Within LC-ωPBE-D3(BJ)/SMD//B3LYP-D4, the reaction of H2O2 with Sn(OH)2F–OSn(OH)3 (model compound for SnO2) in water that cleaves the Sn–O linkage but not the reagent's O–O bond (with 3 extra explicit water molecules and 1 M etchant, route where the new group first attaches to the metal) (remark: this method missed its lab check; the change with temperature is unreliable; the metal has fewer neighbors than in many solids, so may react far more easily than its film; the metal may hold too few waters; ωB97M-V's barriers on metals are below measured ones; forms with a further bridge, which can be much lower, were left out) is found to have a log10 of the Eyring rate per bond in s⁻¹ (80 °C, 1 mol/L of etchant) of 5.6.
A C atom (in C11H10Co2O5; bonded to H, C and 2 Co) of the adsorbed product of the step CCTBA → CO* + C11H10Co2O5* (CCTBA dissociates at its Co-C bond) on bare Al(111) slab (coverage 0.91 × 10¹⁴ cm⁻²) was studied in r2SCAN on r2SCAN+rVV10 geometries (remark: the product may have lower forms), where its Bader charge of C (ground state) equals -0.31 e.
A free-standing 1.13 nm thick (110) film of cobalt disilicide (CoSi2) (Fm-3m) (thickness: 6 atomic layers, top-side adsorbate: ordered N at 5 atoms/nm², temperature: 300 K, transport direction: [001]) was studied in PBEsol on rescaled r2SCAN geometries (remark: not checked against measurements), where its ballistic conductance per width equals 5.99 G₀/nm, its ballistic conductance per cross-sectional area equals 0.412 ×10¹⁵ S/m², its ratio to the bulk's ballistic conductance per area equals 0.511, its ratio to the bulk's conductivity (at the same constant relaxation time) equals 0.219 and its ratio to the clean film's ballistic conductance (along the same crystal direction) equals 1.07.
Within r2SCAN ΔSCF on r2SCAN+rVV10 geometries, a surface Ni atom (bonded to 5 Si, and to F of the adsorbate; 0.3 Å above the adsorbate-free surface's top heavy atom) beside intact adsorbed TaF5 on clean (010) face of orthorhombic NiSi (Pnma, shortest axis b) (coverage 0.89 × 10¹⁴ cm⁻²) (remark: its lab check passed, but had no case like this; the thin slab distorts; the surface is metastable, as it has a lower form; partly dissociated, with a bond stretched by over 18%; at best metastable, as a reacted form is lower) is found to have a core-level Ni 2p3/2 binding-energy shift (relative to the substrate's own line) of -1.02 eV, an initial-state part of the Ni 2p3/2 shift (relative to the substrate's own line) of -0.90 eV and a final-state (screening) part of the Ni 2p3/2 shift (relative to the substrate's own line) of -0.12 eV.